Computed values

At the HSEsol level, CsLu3O4F2 (P-3m1) shows an E_f of -3.49 eV atom⁻¹. At the r2SCAN level, Th3Fe3Sb4 (I-43d) shows an E_f of -0.53 eV atom⁻¹. According to r²SCAN+U, CaVO3 (P4mm) has an E_f of -2.88 eV atom⁻¹. At the r²SCAN+U level, KCrSnO4 (Pm) shows an E_f of -2.09 eV atom⁻¹. According to r²SCANh, Na5LiO2S (P4/mmm) has an E_f of -1.38 eV atom⁻¹. According to HSE06, antifluorite Cu2Se (Fm-3m) has an E_f of -0.20 eV atom⁻¹. In the lab, it shows a formation enthalpy of -55 kJ/mol, or -0.19 eV/atom (α cubic). According to r2SCAN, LaPt3Si2 (P6/mmm) has an E_f of -0.94 eV atom⁻¹. According to PBEsol, BaGa2Ge4 (C2/m) has an E_f of -0.22 eV atom⁻¹.